DFT results

[r2SCAN] La4NiPd3 in Pmm2: first-neighbor distance r(Ni–Pd) = 2.94 angstrom, first-neighbor distance r(La–Ni) = 2.96 angstrom, shortest Pd–Pd distance = 3.00 angstrom, first-neighbor distance r(La–Pd) = 3.04 angstrom
[r²SCAN+rVV10] SnSiO3 in R-3: first-neighbor distance r(Si–O) = 1.77 angstrom, first-neighbor distance r(Sn–O) = 2.12 angstrom